## bare (10-10) face of GaN, surface Ga atom (bonded to 3 N, and to F of the adsorbate; 0.1 Å below the adsorbate-free surface's top heavy atom) beside intact adsorbed BF3, at a coverage of 1.01/nm²
HSE06 ΔSCF on r2SCAN+rVV10 geometries results
remark: its lab check passed, but had no case like this; partly dissociated, with a bond stretched by over 18%
core-level Ga 2p3/2 binding-energy shift (relative to the substrate's own line): 0.52 eV

## gallium monoarsenide in F-43m, #216, Zn interstitial at the perfect screw dislocation, Burgers vector 1/2⟨110⟩, line along ⟨110⟩, core structure: glide set, reconstructed with a double period, one defect per 16.0 Å of line
dielectric-dependent r2SCAN hybrid on r2SCAN geometries results
remark: the same calculation in r2SCAN missed its lab check in Si
binding energy to the dislocation (positive if they attract, Fermi level at mid-gap, charge 0 at the core and +2 in the bulk): 2.32 eV

## tantalum diboride in P6/mmm, #191, oxygen trapped by the tantalum vacancy, oxygen absorbed from gaseous O₂ at a site bordered by 2 B, counting the cost of creating the vacancy by moving one Ta to its elemental phase
r2SCAN+rVV10 on rescaled r2SCAN geometries results
remark: not checked against measurements; the real crystal is probably full of vacancies, unlike this ideal one
solution energy (without zero-point energy): 0.67 eV
solution energy (with zero-point energy from r2SCAN): 0.73 eV

## a free-standing (011) film of 8 cation layers cut from polar orthorhombic (Pca21) ZrO2, polar axis c, 1×2 cell, with 1 × (OH⁻ added on the positive face and H⁺ added on the negative face) per 76 Å² cell
r2SCAN on r2SCAN+rVV10 geometries results
remark: not checked against measurements; includes the effect of the field from its faces' net charge; the bare film is only metastable
energy change from the bare film (per pair of charges put on the faces, taking up H2O, negative if favorable): -3.264 eV

## Ga₃AlP₄ in P-43m, #215, substitutional K impurity at the Al site, ordered alloy
DD-RSH-CAM results
emission width at 300 K (hole capture at charge -2): 0.23 eV

## addition WOF₄(g) + BCl₃(g) → W(BCl₂O)ClF₄(g)
transition-state theory with Eckart tunneling on PBE0-D3(BJ)//ωB97X-D3(BJ) results
remark: not checked against measurements; may be far slower at low pressure
log10 of the rate constant in cm³ molecule⁻¹ s⁻¹ (100 °C, high-pressure limit): -22.1
log10 of the rate constant in cm³ molecule⁻¹ s⁻¹ (200 °C, high-pressure limit): -20.5
log10 of the rate constant in cm³ molecule⁻¹ s⁻¹ (300 °C, high-pressure limit): -19.4
log10 of the rate constant in cm³ molecule⁻¹ s⁻¹ (400 °C, high-pressure limit): -18.6

## iridium in Fm-3m, #225, atomic hydrogen adsorbed on the (111) surface, unreconstructed stepped (332) surface, 12.5 Å wide terraces, close-packed B steps with triangular microfacets, H adsorbed in fcc hollows at the terrace center every 8.1 Å parallel to the step, each bound to 3 terrace Ir
RPBE on rescaled PBEsol geometries results
remark: not checked against measurements; a single point with large forces left, so relaxing it would change the energy
energy relative to its best terrace site: 0.09 eV

## dissociation of adsorbed SiHCl₃ into adsorbed SiCl₃ and H on Mo-covered, Si-terminated tetragonal MoSi₂(112) (19.4 Mo nm⁻²), surface cell area 1.24 nm²
RPBE//rev-vdW-DF2 results
remark: the path may rise further; only an estimate, as no saddle converged; further bonds break past the saddle
energy of the transition state relative to the gas-phase reactant: 0.31 eV